{"compound": "BaAu2GaSi (1 0 0)", "space_group": "P4/nmm", "system": "film 4.5 angstroms in thickness", "method": "MACE-MPA-0 (machine-learned potential)", "surface energy per unit area [J/m2]": 0.6}
{"compound": "FePd3 (11-20)", "space_group": "R-3m", "system": "film 5.4 angstroms in thickness", "method": "PBEsol+SOC", "remark": "doubtful: it includes the strain energy of another functional's geometry", "surface energy per unit area [J/m2]": 2.0}